Relaxed structures from a DFT study of dmap adsorbed on Al-terminated θ-CuAl2(001) precovered with 10.9 O per nm²

They can include metastable forms and reference structures, such as a clean host or a free molecule. Learned potentials proposed many of the starting structures, and made any amorphous part.

A slab (Al80C5Cu30H12NO21), relaxed in rev-vdW-DF2 with the first 60 atoms held:
149
Lattice="13.5152 0 0 0 13.5152 0 0 0 25" pbc="T T F"
Al 2.275 0.068 6
Al 5.474 0.428 6
Al 13.447 2.275 6
Al 3.131 2.635 6
Al 7.681 2.771 6
Al 10.88 3.131 6
Al 5.338 4.978 6
Al 8.537 5.338 6
Al 13.087 5.474 6
Al 2.771 5.834 6
Al 10.744 7.681 6
Al 0.428 8.041 6
Al 4.978 8.177 6
Al 8.177 8.537 6
Al 2.635 10.384 6
Al 5.834 10.744 6
Al 10.384 10.88 6
Al 0.068 11.24 6
Al 8.041 13.087 6
Al 11.24 13.447 6
Cu 0 0 7.218
Cu 9.461 1.352 7.218
Cu 5.406 2.703 7.218
Cu 1.352 4.055 7.218
Cu 10.812 5.406 7.218
Cu 6.758 6.758 7.218
Cu 2.703 8.109 7.218
Cu 12.164 9.461 7.218
Cu 8.109 10.812 7.218
Cu 4.055 12.164 7.218
Al 3.987 0.924 8.435
Al 7.186 1.284 8.435
Al 11.736 1.419 8.435
Al 1.419 1.779 8.435
Al 9.393 3.627 8.435
Al 12.591 3.987 8.435
Al 3.627 4.122 8.435
Al 6.826 4.482 8.435
Al 1.284 6.33 8.435
Al 4.482 6.69 8.435
Al 9.033 6.826 8.435
Al 12.232 7.186 8.435
Al 6.69 9.033 8.435
Al 9.889 9.393 8.435
Al 0.924 9.529 8.435
Al 4.122 9.889 8.435
Al 12.096 11.736 8.435
Al 1.779 12.096 8.435
Al 6.33 12.232 8.435
Al 9.529 12.591 8.435
Cu 0 0 9.653
Cu 9.461 1.352 9.653
Cu 5.406 2.703 9.653
Cu 1.352 4.055 9.653
Cu 10.812 5.406 9.653
Cu 6.758 6.758 9.653
Cu 2.703 8.109 9.653
Cu 12.164 9.461 9.653
Cu 8.109 10.812 9.653
Cu 4.055 12.164 9.653
Al 5.003 8.265 10.652
Al 2.227 0.017 10.83
Al 5.565 0.376 10.763
Al 3.137 2.546 10.76
Al 8.219 8.537 10.829
Al 2.688 10.475 10.838
Al 5.8 10.77 10.814
Al 0.083 11.265 10.768
Al 8.132 13.052 10.785
Al 13.468 2.183 10.883
Al 7.689 2.652 10.871
Al 8.563 5.252 10.856
Al 12.99 5.485 10.893
Al 10.843 7.657 10.901
Al 0.364 8.11 10.887
Al 10.258 10.781 10.887
Al 11.278 13.363 10.927
Al 10.802 3.142 10.952
Al 2.497 5.99 11.059
Al 5.542 4.865 11.165
Cu 1.128 4.161 12.048
Cu 6.973 6.723 12.04
Cu 2.535 8.344 12.022
Cu 7.953 10.786 12.041
Cu 9.573 1.196 12.14
Cu 10.748 5.478 12.133
O 4.01 5.551 12.104
Cu 12.04 9.582 12.05
Cu 4.101 12.217 12.09
Cu 5.386 2.551 12.16
Cu 13.422 13.368 12.231
Al 3.91 0.918 13.096
Al 7.368 1.54 13.361
Al 6.19 11.974 13.366
Al 1.901 12.491 13.36
Al 8.956 12.603 13.363
Al 1.154 1.881 13.494
Al 0.791 9.607 13.497
O 2.224 3.328 13.63
Al 3.639 4.397 13.626
Al 12.171 7.195 13.639
O 5.974 7.578 13.597
Al 6.761 9.176 13.574
Al 9.847 9.727 13.604
Al 3.799 10.206 13.613
Al 9.359 4.093 13.735
Al 12.334 4.168 13.688
Al 9.147 7.087 13.723
Al 11.415 1.651 13.786
Al 6.768 4.709 13.799
Al 1.183 6.339 13.771
O 3.498 8.455 13.815
O 12.751 10.431 13.798
Al 4.356 6.857 13.867
O 2.375 0.636 14.135
O 13.073 2.497 14.089
O 7.783 3.175 14.144
O 0.342 7.949 14.116
O 7.299 13.305 14.093
O 10.701 8.048 14.24
O 8.385 8.731 14.24
O 2.079 10.807 14.152
O 10.217 11.479 14.203
Al 12.025 12.037 14.201
O 5.552 10.416 14.254
O 10.809 3.324 14.437
O 5.144 5.129 14.433
O 8.378 5.574 14.382
O 13.062 5.662 14.375
O 2.803 5.924 14.367
O 11.454 0.255 14.979
H 11.664 9.683 16.162
H 0.475 10.281 16.226
C 10.982 0.166 16.346
N 12.392 11.666 16.334
H 0.976 11.992 16.293
H 10.047 13.088 16.337
H 9.897 2.044 16.485
H 10.435 10.884 16.643
C 0.258 11.256 16.675
C 11.479 10.577 16.773
H 11.611 2.154 16.947
C 10.717 1.515 16.986
H 12.981 0.036 17.065
C 12.078 12.92 17.066
H 11.665 10.34 17.834
H 0.367 11.176 17.771
H 10.434 1.364 18.039
H 11.807 12.696 18.113

A slab (Al80C5Cu30H12NO21), relaxed in rev-vdW-DF2 with the first 60 atoms held:
149
Lattice="13.5152 0 0 0 13.5152 0 0 0 25" pbc="T T F"
Al 2.275 0.068 6
Al 5.474 0.428 6
Al 13.447 2.275 6
Al 3.131 2.635 6
Al 7.681 2.771 6
Al 10.88 3.131 6
Al 5.338 4.978 6
Al 8.537 5.338 6
Al 13.087 5.474 6
Al 2.771 5.834 6
Al 10.744 7.681 6
Al 0.428 8.041 6
Al 4.978 8.177 6
Al 8.177 8.537 6
Al 2.635 10.384 6
Al 5.834 10.744 6
Al 10.384 10.88 6
Al 0.068 11.24 6
Al 8.041 13.087 6
Al 11.24 13.447 6
Cu 0 0 7.218
Cu 9.461 1.352 7.218
Cu 5.406 2.703 7.218
Cu 1.352 4.055 7.218
Cu 10.812 5.406 7.218
Cu 6.758 6.758 7.218
Cu 2.703 8.109 7.218
Cu 12.164 9.461 7.218
Cu 8.109 10.812 7.218
Cu 4.055 12.164 7.218
Al 3.987 0.924 8.435
Al 7.186 1.284 8.435
Al 11.736 1.419 8.435
Al 1.419 1.779 8.435
Al 9.393 3.627 8.435
Al 12.591 3.987 8.435
Al 3.627 4.122 8.435
Al 6.826 4.482 8.435
Al 1.284 6.33 8.435
Al 4.482 6.69 8.435
Al 9.033 6.826 8.435
Al 12.232 7.186 8.435
Al 6.69 9.033 8.435
Al 9.889 9.393 8.435
Al 0.924 9.529 8.435
Al 4.122 9.889 8.435
Al 12.096 11.736 8.435
Al 1.779 12.096 8.435
Al 6.33 12.232 8.435
Al 9.529 12.591 8.435
Cu 0 0 9.653
Cu 9.461 1.352 9.653
Cu 5.406 2.703 9.653
Cu 1.352 4.055 9.653
Cu 10.812 5.406 9.653
Cu 6.758 6.758 9.653
Cu 2.703 8.109 9.653
Cu 12.164 9.461 9.653
Cu 8.109 10.812 9.653
Cu 4.055 12.164 9.653
Al 5.018 8.298 10.643
Al 0.124 11.186 10.724
Al 2.258 0.006 10.819
Al 13.466 2.203 10.821
Al 3.093 2.575 10.835
Al 8.264 8.526 10.801
Al 5.816 10.808 10.82
Al 5.539 0.422 10.909
Al 7.629 2.623 10.935
Al 10.853 3.124 10.935
Al 8.58 5.262 10.861
Al 13.044 5.363 10.948
Al 10.872 7.598 10.948
Al 0.35 8.045 10.878
Al 2.747 10.482 10.857
Al 10.298 10.781 10.867
Al 8.18 13.04 10.949
Al 11.256 13.406 10.885
Al 5.506 4.916 11.073
Al 2.441 5.958 11.053
O 4.033 5.723 12.042
Cu 6.963 6.73 12.008
Cu 2.49 8.37 12.017
Cu 7.992 10.731 12.043
Cu 9.52 1.327 12.081
Cu 1.349 3.923 12.148
Cu 10.789 5.367 12.137
Cu 12.067 9.505 12.054
Cu 13.436 13.237 12.125
Cu 5.242 2.613 12.167
Cu 4.119 12.244 12.159
Al 0.884 1.737 13.332
Al 3.966 0.913 13.4
Al 3.617 4.369 13.408
Al 6.303 11.874 13.375
Al 1.892 12.472 13.368
O 5.924 7.553 13.523
Al 9.207 3.752 13.576
Al 6.77 9.11 13.563
Al 9.863 9.444 13.63
Al 0.76 9.511 13.627
Al 3.781 10.167 13.627
Al 9.211 12.745 13.624
Al 6.669 4.608 13.664
Al 9.137 6.854 13.685
Al 12.151 7.039 13.664
Al 11.847 11.931 13.728
Al 12.136 4.031 13.819
Al 1.113 6.077 13.785
Al 4.316 6.807 13.807
O 3.449 8.411 13.806
Al 11.173 1.544 13.871
O 12.741 10.379 13.896
O 2.258 0.745 14.101
O 12.844 2.32 14.105
O 7.546 3.008 14.12
O 0.327 7.766 14.068
O 10.13 11.16 14.104
O 8.318 5.333 14.237
O 8.362 8.509 14.189
O 2.051 10.769 14.179
O 2.775 5.83 14.333
O 10.667 7.825 14.284
O 5.554 10.353 14.262
O 7.444 13.16 14.254
Al 6.809 1.381 14.375
O 5.105 5.109 14.351
O 12.985 5.489 14.442
O 10.897 13.406 14.48
O 10.605 3.201 14.577
O 5.062 0.969 14.944
H 4.487 12.063 16.107
H 2.993 13.057 16.162
C 4.83 0.675 16.354
N 7.136 1.548 16.447
H 9.206 1.989 16.411
H 8.81 0.246 16.535
H 5.793 3.211 16.531
H 7.521 3.624 16.596
C 4.004 12.937 16.571
H 4.295 1.546 16.773
H 6.622 13.058 16.751
C 8.527 1.254 16.866
C 6.768 2.904 16.934
C 6.208 0.533 16.997
H 3.912 12.743 17.651
H 8.617 1.312 17.964
H 6.725 2.904 18.037
H 6.136 0.624 18.096

A slab (Al80C5Cu30H12NO21), relaxed in rev-vdW-DF2 with the first 60 atoms held:
149
Lattice="13.5152 0 0 0 13.5152 0 0 0 25" pbc="T T F"
Al 2.275 0.068 6
Al 5.474 0.428 6
Al 13.447 2.275 6
Al 3.131 2.635 6
Al 7.681 2.771 6
Al 10.88 3.131 6
Al 5.338 4.978 6
Al 8.537 5.338 6
Al 13.087 5.474 6
Al 2.771 5.834 6
Al 10.744 7.681 6
Al 0.428 8.041 6
Al 4.978 8.177 6
Al 8.177 8.537 6
Al 2.635 10.384 6
Al 5.834 10.744 6
Al 10.384 10.88 6
Al 0.068 11.24 6
Al 8.041 13.087 6
Al 11.24 13.447 6
Cu 0 0 7.218
Cu 9.461 1.352 7.218
Cu 5.406 2.703 7.218
Cu 1.352 4.055 7.218
Cu 10.812 5.406 7.218
Cu 6.758 6.758 7.218
Cu 2.703 8.109 7.218
Cu 12.164 9.461 7.218
Cu 8.109 10.812 7.218
Cu 4.055 12.164 7.218
Al 3.987 0.924 8.435
Al 7.186 1.284 8.435
Al 11.736 1.419 8.435
Al 1.419 1.779 8.435
Al 9.393 3.627 8.435
Al 12.591 3.987 8.435
Al 3.627 4.122 8.435
Al 6.826 4.482 8.435
Al 1.284 6.33 8.435
Al 4.482 6.69 8.435
Al 9.033 6.826 8.435
Al 12.232 7.186 8.435
Al 6.69 9.033 8.435
Al 9.889 9.393 8.435
Al 0.924 9.529 8.435
Al 4.122 9.889 8.435
Al 12.096 11.736 8.435
Al 1.779 12.096 8.435
Al 6.33 12.232 8.435
Al 9.529 12.591 8.435
Cu 0 0 9.653
Cu 9.461 1.352 9.653
Cu 5.406 2.703 9.653
Cu 1.352 4.055 9.653
Cu 10.812 5.406 9.653
Cu 6.758 6.758 9.653
Cu 2.703 8.109 9.653
Cu 12.164 9.461 9.653
Cu 8.109 10.812 9.653
Cu 4.055 12.164 9.653
Al 5.617 0.35 10.727
Al 3.126 2.487 10.72
Al 4.994 8.25 10.669
Al 8.177 8.579 10.824
Al 2.698 10.462 10.844
Al 5.794 10.769 10.815
Al 8.213 13.073 10.813
Al 13.47 2.174 10.869
Al 7.699 2.645 10.868
Al 8.52 5.264 10.85
Al 12.932 5.424 10.906
Al 10.814 7.675 10.927
Al 0.35 8.044 10.901
Al 10.309 10.754 10.907
Al 0.043 11.214 10.939
Al 2.194 13.422 10.917
Al 11.293 13.388 10.935
Al 10.762 3.167 11.003
Al 2.514 5.978 10.994
Al 5.541 4.835 11.15
Cu 1.155 4.126 11.975
O 3.948 5.377 11.997
Cu 6.84 6.786 12.039
Cu 2.575 8.261 12.042
Cu 7.941 10.877 12.031
Cu 5.447 2.503 12.124
Cu 10.661 5.504 12.134
Cu 12.132 9.524 12.088
Cu 4.126 12.249 12.077
Cu 9.629 1.259 12.215
Cu 13.5 13.396 12.222
Al 3.863 0.957 12.999
Al 7.395 1.633 13.402
Al 6.172 12.053 13.382
Al 8.903 12.668 13.427
Al 1.138 2.097 13.46
Al 3.587 4.609 13.646
Al 6.815 9.299 13.596
Al 3.771 10.327 13.59
O 2.197 3.547 13.65
Al 12.323 4.431 13.716
Al 12.292 7.59 13.695
O 6.056 7.69 13.738
Al 10.072 9.767 13.652
Al 0.459 10.02 13.722
Al 9.366 4.206 13.835
Al 6.775 4.833 13.789
Al 1.305 6.821 13.803
Al 9.263 7.155 13.812
O 3.521 8.584 13.852
Al 11.857 12.45 13.952
Al 1.63 12.73 13.964
O 2.395 0.904 14.119
Al 11.417 1.881 14.068
O 13.076 2.762 14.076
Al 4.435 7.055 14.08
O 8.5 8.837 14.117
O 2.052 10.923 14.109
O 7.266 13.39 14.116
O 7.78 3.295 14.157
O 13.181 5.982 14.177
O 10.21 11.566 14.184
O 5.557 10.511 14.277
O 5.136 5.257 14.428
O 8.369 5.699 14.413
O 2.843 6.134 14.4
O 0.413 8.334 14.387
O 10.751 8.056 14.469
O 10.832 3.562 14.621
O 11.605 0.38 14.918
O 12.94 11.186 14.855
N 1.519 12.759 16.146
H 3.429 0.165 16.195
H 13.341 0.541 16.251
C 12.983 11.281 16.312
H 3.459 11.888 16.251
H 1.423 1.344 16.367
H 1.526 10.683 16.476
H 11.415 9.82 16.616
H 12.34 12.136 16.581
C 2.936 12.789 16.6
C 0.841 0.464 16.665
H 13.06 9.145 16.706
C 0.899 11.545 16.748
C 12.44 10.017 16.958
H 2.978 12.82 17.702
H 0.799 0.426 17.768
H 0.921 11.65 17.849
H 12.418 10.134 18.052

A slab (Al80Cu30O20), relaxed in rev-vdW-DF2 with the first 60 atoms held:
130
Lattice="13.5152 0 0 0 13.5152 0 0 0 25" pbc="T T F"
Al 2.275 0.068 6
Al 5.474 0.428 6
Al 13.447 2.275 6
Al 3.131 2.635 6
Al 7.681 2.771 6
Al 10.88 3.131 6
Al 5.338 4.978 6
Al 8.537 5.338 6
Al 13.087 5.474 6
Al 2.771 5.834 6
Al 10.744 7.681 6
Al 0.428 8.041 6
Al 4.978 8.177 6
Al 8.177 8.537 6
Al 2.635 10.384 6
Al 5.834 10.744 6
Al 10.384 10.88 6
Al 0.068 11.24 6
Al 8.041 13.087 6
Al 11.24 13.447 6
Cu 0 0 7.218
Cu 9.461 1.352 7.218
Cu 5.406 2.703 7.218
Cu 1.352 4.055 7.218
Cu 10.812 5.406 7.218
Cu 6.758 6.758 7.218
Cu 2.703 8.109 7.218
Cu 12.164 9.461 7.218
Cu 8.109 10.812 7.218
Cu 4.055 12.164 7.218
Al 3.987 0.924 8.435
Al 7.186 1.284 8.435
Al 11.736 1.419 8.435
Al 1.419 1.779 8.435
Al 9.393 3.627 8.435
Al 12.591 3.987 8.435
Al 3.627 4.122 8.435
Al 6.826 4.482 8.435
Al 1.284 6.33 8.435
Al 4.482 6.69 8.435
Al 9.033 6.826 8.435
Al 12.232 7.186 8.435
Al 6.69 9.033 8.435
Al 9.889 9.393 8.435
Al 0.924 9.529 8.435
Al 4.122 9.889 8.435
Al 12.096 11.736 8.435
Al 1.779 12.096 8.435
Al 6.33 12.232 8.435
Al 9.529 12.591 8.435
Cu 0 0 9.653
Cu 9.461 1.352 9.653
Cu 5.406 2.703 9.653
Cu 1.352 4.055 9.653
Cu 10.812 5.406 9.653
Cu 6.758 6.758 9.653
Cu 2.703 8.109 9.653
Cu 12.164 9.461 9.653
Cu 8.109 10.812 9.653
Cu 4.055 12.164 9.653
Al 5.601 0.345 10.738
Al 3.14 2.521 10.731
Al 4.979 8.242 10.682
Al 8.518 5.263 10.842
Al 8.179 8.581 10.818
Al 5.781 10.766 10.82
Al 8.197 13.078 10.809
Al 11.267 13.368 10.846
Al 2.236 13.505 10.817
Al 13.45 2.193 10.872
Al 7.705 2.644 10.868
Al 12.943 5.43 10.928
Al 10.835 7.689 10.948
Al 0.356 8.036 10.892
Al 2.7 10.458 10.867
Al 10.303 10.736 10.915
Al 0.054 11.235 10.873
Al 10.75 3.171 11.027
Al 2.513 5.983 11.026
Al 5.556 4.828 11.146
Cu 1.166 4.106 11.999
O 3.952 5.313 11.982
Cu 6.833 6.792 12.036
Cu 2.595 8.288 12.047
Cu 7.93 10.886 12.024
Cu 5.474 2.492 12.128
Cu 10.655 5.518 12.125
Cu 12.156 9.566 12.124
Cu 4.101 12.264 12.1
Cu 13.48 13.431 12.142
Cu 9.664 1.227 12.235
Al 3.888 0.995 13.072
Al 0.86 9.748 13.311
Al 7.43 1.652 13.414
Al 6.174 12.069 13.382
Al 1.88 12.622 13.39
Al 8.868 12.654 13.433
Al 1.139 2.047 13.542
O 2.259 3.466 13.65
Al 6.85 9.301 13.603
Al 12.344 4.475 13.708
Al 3.619 4.582 13.651
O 6.088 7.691 13.748
Al 10.144 9.785 13.697
Al 3.82 10.335 13.678
Al 11.71 12.694 13.727
Al 9.388 4.25 13.843
Al 6.807 4.862 13.795
Al 1.332 6.752 13.791
Al 9.321 7.175 13.824
Al 12.369 7.667 13.794
O 3.571 8.592 13.915
O 2.35 0.769 14.115
O 13.098 2.808 14.095
O 7.813 3.323 14.15
Al 4.466 7.055 14.121
O 8.552 8.857 14.093
O 2.038 10.948 14.129
O 7.262 13.408 14.116
Al 11.439 1.979 14.153
O 13.179 6.006 14.199
O 10.248 11.598 14.166
O 5.603 10.523 14.287
O 5.165 5.255 14.425
O 8.391 5.735 14.411
O 2.876 6.104 14.39
O 0.516 8.304 14.364
O 10.796 8.081 14.51
O 10.855 3.643 14.65
O 11.586 0.447 14.91
